1. amorphous In-Ga-Zn oxide (In:Ga:Zn = 2:1:1), O atom (bonded to 2 In, 1 Ga and 1 Zn; 3.46 Å from the defect) at an O vacancy holding one H (charge +1; as H on metal; the missing O was bonded to 2 In and 2 Zn; nearest metals Zn at 2.0 Å, In at 2.2 Å, In at 2.2 Å, Zn at 2.5 Å and Zn at 3.5 Å): r²SCAN (remark: such values missed their lab check; a learned potential made the glass) ¹⁷O C_Q -3.53 MHz, η<sub>Q</sub> 0.67
2. amorphous InGaZnO4 (cooled at 270 K/ps), O atom (bonded to 4 In; 3.25 Å from the defect) at interstitial H (charge -1; as a hydroxyl; nearest metals Zn at 2.6 Å, In at 2.7 Å, In at 2.7 Å, In at 2.7 Å and In at 2.9 Å): r²SCAN (remark: such values missed their lab check; a learned potential made the glass; it may ionize in a larger cell; metals trap two of the electrons, and in HSE06 such forms are almost never as stable as charge +1; the sign means little, as η is near 1) ¹⁷O C_Q -3.49 MHz, η<sub>Q</sub> 0.97
3. indium zinc oxide (amorphous, 1 In per 1 Zn), O atom (bonded to 1 In and 3 Zn; 2.95 Å from the defect) at an O vacancy (charge 0; the missing O was bonded to 1 In and 3 Zn; nearest metals In at 1.7 Å, Zn at 1.7 Å, Zn at 1.7 Å, Zn at 2.6 Å and Zn at 3.3 Å): HSE06 on r2SCAN geometries (remark: such values missed their lab check; a learned potential made the glass; the sign means little, as η is near 1) ¹⁷O C_Q 3.14 MHz
4. amorphous In-Ga-Zn oxide (In:Ga:Zn = 1:2:1), O atom (bonded to 2 Ga and 1 Zn; to 2 Ga and 2 Zn without the defect; 3.55 Å from the defect) at an O vacancy holding one H (charge -1; as H on metal; the missing O was bonded to 1 In, 2 Ga and 1 Zn; nearest metals Ga at 1.6 Å, In at 1.8 Å, Ga at 2.1 Å, Zn at 2.6 Å and Zn at 3.6 Å): LAK on r2SCAN geometries (remark: such values missed their lab check; a learned potential made the glass; metals trap two of the electrons, and in HSE06 such forms are almost never as stable as charge +1) ¹⁷O C_Q 3.41 MHz
5. a-InGaZnO (In:Ga:Zn = 4:1:1), O atom (bonded to 4 In; to 3 In and 1 Zn without the defect; 2.35 Å from the defect) at an O vacancy holding one H (charge -1; as H on metal; the missing O was bonded to 3 In and 1 Zn; nearest metals Ga at 1.7 Å, In at 1.7 Å, In at 2.5 Å, In at 2.9 Å and Zn at 3.2 Å): LAK on r2SCAN geometries (remark: such values missed their lab check; a learned potential made the glass; metals trap two of the electrons, and in HSE06 such forms are almost never as stable as charge +1) ¹⁷O C_Q -2.07 MHz
6. indium zinc oxide (amorphous, 1 In per 3 Zn), O atom (neighbours Zn at 1.86 Å (which has 4 O), Zn at 1.90 Å (4 O), Zn at 1.92 Å (4 O); 3.65 Å from the defect) at interstitial H (charge -1; as H on metal; nearest metals Zn at 1.7 Å, Zn at 1.7 Å, Zn at 2.5 Å, Zn at 2.7 Å and Zn at 2.8 Å): LAK on r2SCAN geometries (remark: such values missed their lab check; a learned potential made the glass; usually not the lowest form at this charge) ¹⁷O C_Q 4.56 MHz, η<sub>Q</sub> 0.24
7. a-InGaZnO (In:Ga:Zn = 10:1:1), O atom (bonded to 4 In; 2.93 Å from the defect) at an O vacancy holding one H (charge +1; as H on metal; the missing O was bonded to 3 In; nearest metals In at 1.9 Å, In at 2.2 Å, In at 2.8 Å, In at 3.3 Å and In at 3.6 Å): r²SCAN (remark: such values missed their lab check; a learned potential made the glass) ¹⁷O C_Q 3.23 MHz, η<sub>Q</sub> 0.26
8. amorphous In-Ga-Zn oxide (In:Ga:Zn = 3:1:1), O atom (bonded to 2 In and 2 Zn; 3.12 Å from the defect) at an O vacancy (charge 0; the missing O was bonded to 2 In, 1 Ga and 1 Zn; nearest metals In at 1.4 Å, Ga at 1.7 Å, Zn at 2.5 Å, In at 2.5 Å and In at 3.7 Å): HSE06 on r2SCAN geometries (remark: such values missed their lab check; a learned potential made the glass) ¹⁷O C_Q 2.49 MHz
9. amorphous In-Ga-Zn oxide (In:Ga:Zn = 1:1:2), O atom (bonded to 2 In and 2 Zn at 1.93 to 2.22 Å), defect-free, quenched sample 2: r2SCAN with semicore states (remark: such values missed their lab check; a learned potential made the glass) ¹⁷O C_Q -1.49 MHz
10. indium gallium oxide (amorphous, 1 In per 1 Ga), O atom (bonded to 3 In; 3.18 Å from the defect) at an O vacancy (charge +2; the missing O was bonded to 2 In and 1 Ga; nearest metals In at 2.1 Å, In at 2.4 Å, Ga at 2.6 Å, Ga at 3.6 Å and In at 3.7 Å): r²SCAN (remark: such values missed their lab check; a learned potential made the glass; includes a lasting rearrangement of the glass) ¹⁷O C_Q 4.84 MHz, η<sub>Q</sub> 0.67
11. a-InGaZnO (In:Ga:Zn = 2:2:1), O atom (bonded to 2 In and 1 Ga; 3.82 Å from the defect) at interstitial H (charge +1; as a hydroxyl; nearest metals Ga at 2.4 Å, In at 2.5 Å, Ga at 2.7 Å, Ga at 2.8 Å and In at 3.2 Å): r²SCAN (remark: such values missed their lab check; a learned potential made the glass) ¹⁷O C_Q 4.44 MHz, η<sub>Q</sub> 0.73
12. In<sub>2</sub>O<sub>3</sub> in the amorphous phase, O atom (bonded to 4 In; to 3 In without the defect; 3.97 Å from the defect) at interstitial H (charge -1; as a hydroxyl; nearest metals In at 2.6 Å, In at 2.7 Å, In at 2.8 Å, In at 2.8 Å and In at 3.1 Å): r²SCAN (remark: such values missed their lab check; a learned potential made the glass; it may ionize in a larger cell; metals trap two of the electrons, and in HSE06 such forms are almost never as stable as charge +1; includes a lasting rearrangement of the glass) ¹⁷O C_Q 1.37 MHz, η<sub>Q</sub> 0.79
13. a-InGaZnO (In:Ga:Zn = 4:2:3), O atom (neighbours Zn at 2.00 Å (which has 5 O), In at 2.11 Å (5 O), In at 2.12 Å (5 O), Ga at 2.15 Å (4 O); 2.66 Å from the defect) at an O vacancy holding one H (charge +1; as H on metal; the missing O was bonded to 2 In and 1 Ga; nearest metals Ga at 1.7 Å, In at 2.2 Å, In at 2.3 Å, Zn at 2.7 Å and Zn at 3.5 Å): LAK on r2SCAN geometries (remark: such values missed their lab check; a learned potential made the glass) ¹⁷O C_Q -2.68 MHz, η<sub>Q</sub> 0.74
14. a-InGaZnO (In:Ga:Zn = 5:1:6), O atom (bonded to 2 In and 1 Zn; 3.22 Å from the defect) at interstitial H (charge -1; as H on metal; nearest metals In at 1.8 Å, Zn at 2.2 Å, Zn at 2.5 Å, Zn at 3.2 Å and In at 3.3 Å): HSE06 on r2SCAN geometries (remark: such values missed their lab check; a learned potential made the glass; usually not the lowest form at this charge) ¹⁷O C_Q 3.31 MHz
15. a-InGaZnO (In:Ga:Zn = 3:2:1), O atom (bonded to 4 In; 3.94 Å from the defect) at an O vacancy holding two H (charge 0; as two H on metals; the missing O was bonded to 2 In, 1 Ga and 1 Zn; nearest metals Zn at 1.9 Å, Ga at 2.1 Å, In at 2.5 Å, In at 3.1 Å and In at 3.6 Å): LAK on r2SCAN geometries (remark: such values missed their lab check; a learned potential made the glass) ¹⁷O C_Q -2.06 MHz
16. a-InGaZnO (In:Ga:Zn = 3:1:2), O atom (bonded to 3 In and 1 Zn at 1.92 to 2.40 Å), defect-free, melt-quenched sample 1: LAK on r2SCAN geometries (remark: such values missed their lab check; a learned potential made the glass) ¹⁷O C_Q -2.39 MHz